Simulation summary

Cs2U(BO3)2 (R-3m, No. 166) / r2SCAN+U / average Cs Bader charge 0.86 e / average U Bader charge 2.69 e / average B Bader charge 2.40 e / average O Bader charge -1.54 e
YRhSi (Pnma) / r²SCAN / average Y Bader charge 1.68 e / average Rh Bader charge -1.28 e / average Si Bader charge -0.39 e
C15 ScAl2 / r²SCAN / average Sc Bader charge 1.36 e / average Al Bader charge -0.68 e
RbMnScSe3 (Cmcm, No. 63) / r2SCAN+rVV10 / average Rb Bader charge 0.82 e / average Mn Bader charge 1.02 e / average Sc Bader charge 1.80 e / average Se Bader charge -1.21 e
CaZn6Ga6 (Immm, No. 71) / r²SCAN / average Ca Bader charge 1.36 e / average Zn Bader charge -0.05 e / average Ga Bader charge -0.18 e
RbZn2InBr6 (C2/c, No. 15) / r2SCAN+rVV10 / average Rb Bader charge 0.85 e / average Zn Bader charge 1.03 e / average In Bader charge 0.70 e / average Br Bader charge -0.60 e
Y2TeSe (P63/mmc, No. 194) / r2SCAN+rVV10 / average Y Bader charge 1.63 e / average Te Bader charge -1.48 e / average Se Bader charge -1.79 e
CaTiNbIr2 (I-4m2, No. 119) / r²SCAN / average Ca Bader charge 1.41 e / average Ti Bader charge 1.41 e / average Nb Bader charge 1.13 e / average Ir Bader charge -1.98 e
Li4Be3(PO4)3Br (P-43n) / r²SCAN / average Li Bader charge 0.91 e / average Be Bader charge 1.77 e / average P Bader charge 3.90 e / average O Bader charge -1.65 e / average Br Bader charge -0.87 e
Mn2CoGe (P4/mmm, No. 123) / r²SCAN / average Mn Bader charge 0.49 e / average Co Bader charge -0.26 e / average Ge Bader charge -0.72 e
Pt3Cd (Cmmm) / r²SCAN / average Pt Bader charge -0.23 e / average Cd Bader charge 0.70 e
NbIr5 (Cmmm, No. 65) / r²SCAN / average Nb Bader charge 1.67 e / average Ir Bader charge -0.33 e